Computed values

We ran ωB97M(2) with measured sublimation enthalpies and rev-vdW-DF2's formation energy of the solid on MoO<sub>2</sub>Br<sub>2</sub>(g) + (5/2) SiH<sub>4</sub>(g) ⟶ MoSi<sub>2</sub>(s) + (1/2) SiBr<sub>4</sub>(g) + 3 H<sub>2</sub>(g) + 2 H<sub>2</sub>O(g) (remark: the same calculation in ωB97M-V missed its lab check) and found that its Δ<sub>r</sub>H(298 K) is -3.29 eV. When the reaction Ru(chd)(CO)3(g) + O3(g) → Ru(s) + C6H6(g) + 3 CO2(g) + H2(g) (chd: 1,3-cyclohexadiene) is calculated with CCSD(T) with measured sublimation enthalpies, the Δ<sub>r</sub>H(298 K) is -8.62 eV. We ran ωB97M-V with measured sublimation enthalpies on the reaction Pt(CH3)3Cp(g) + 23 H2O2(g) → Pt(s) + 8 CO2(g) + 30 H2O(g) (remark: this method missed its lab check) and found that its Δ<sub>r</sub>H(298 K) is -77.11 eV. When the reaction 1/2 [Al(N(CH3)2)3]2(g) + Ni(CH2CHCH2)2(g) → NiAl(s) + 3 CH3NCH2(g) + 2 C2H2(g) + 3/2 H2(g) + 2 CH3(g) is calculated with ωB97M-V with measured sublimation enthalpies and rev-vdW-DF2's formation energy of the solid (remark: this method missed its lab check), the Δ<sub>r</sub>H(298 K) is 9.31 eV. We ran ωB97M-V with measured sublimation enthalpies on the reaction Ni(iPr-dad)2(g) + 42/5 chd(g) → Ni(s) + 42/5 C6H6(g) + 6 C2H4(g) + 4 HCN(g) + 52/5 H2(g) (chd: 1,3-cyclohexadiene, iPr-dad: 1,4-diisopropyl-1,4-diazabutadiene) (remark: this method missed its lab check) and found that its Δ<sub>r</sub>H(298 K) is 6.83 eV. We ran CCSD(T) with measured sublimation enthalpies and rev-vdW-DF2's formation energy of the solid on the reaction Ti(N(CH3)2)4(g) + 1/3 Si3H8(g) → TiSi(s) + 4 CH3NCH2(g) + 10/3 H2(g) and found that its Δ<sub>r</sub>H(298 K) is 4.04 eV. We ran ωB97M(2) with measured sublimation enthalpies on the reaction Rh(C2H4)2Cp(g) + 5 HCOOH(g) → Rh(s) + 2 C2H4(g) + 10 CO(g) + 15/2 H2(g) (remark: the same calculation in ωB97M-V missed its lab check) and found that its Δ<sub>r</sub>H(298 K) is 7.35 eV. We ran CCSD(T) with measured sublimation enthalpies and rev-vdW-DF2's formation energy of the solid on the reaction WF<sub>6</sub>(gas) + 7/6 Si<sub>3</sub>H<sub>8</sub>(gas) ⟶ WSi<sub>2</sub>(solid) + 3/2 SiF<sub>4</sub>(gas) + 14/3 H<sub>2</sub>(gas) and found that its Δ<sub>r</sub>H(298 K) is -8.31 eV. We ran ωB97M-V with measured sublimation enthalpies on the reaction Cu(hfac)2(g) + H2(g) → Cu(s) + 2 Hhfac(g) (Hhfac: hexafluoroacetylacetone (enol), hfac: hexafluoroacetylacetonate) (remark: this method missed its lab check) and found that its Δ<sub>r</sub>H(298 K) is -0.68 eV. When WCl<sub>6</sub>(g) + 3 HCHO(g) → W(s) + 3 CO(g) + 6 HCl(g) is calculated with ωB97M-V with measured sublimation enthalpies (remark: this method missed its lab check), the Δ<sub>r</sub>H(298 K) is -0.44 eV. We ran ωB97M(2) with measured sublimation enthalpies and rev-vdW-DF2's formation energy of the solid on the reaction TaH3Cp2(g) + 2 SiH3N(CH3)2(g) → TaSi2(s) + 2 CpH(g) + 2 CH3NCH2(g) + 9/2 H2(g) (remark: the same calculation in ωB97M-V missed its lab check) and found that its Δ<sub>r</sub>H(298 K) is 2.80 eV. When the reaction ScCp2Cl(g) + SiH3CH3(g) → ScSi(s) + 29/14 CpH(g) + 9/14 CH4(g) + HCl(g) is calculated with ωB97M-V with measured sublimation enthalpies and rev-vdW-DF2's formation energy of the solid (remark: this method missed its lab check), the Δ<sub>r</sub>H(298 K) is 2.68 eV. When the reaction Ti(CH3)2Cp2(g) + 16 H2(g) → Ti(s) + 12 CH4(g) is calculated with CCSD(T) with measured sublimation enthalpies, the Δ<sub>r</sub>H(298 K) is -9.85 eV.